Q: What does DD-PBE0 on HSE06 geometries give for a Pd_Zr center in monoclinic zirconium dioxide (space group P2₁/c, #14) (charge +1, spin 1/2, about C1 symmetry, nucleus: Zr with 7 O at 2.05 to 2.36 Å, 2.36 Å from the atom with the most spin) (remark: hardly checked against measurements for such a metal; a lower, rearranged state exists; the isotropic part lacks core polarization)?
A: The axial ⁹¹Zr hyperfine coupling b (A∥ = a + 2b) is 0.37 MHz.